Calculated properties

r2SCAN with the RPA's correction gives a neutral Co vacancy in CoAl4 in Cmmm a RPA-corrected E_f(V_Co) of 1.97 eV.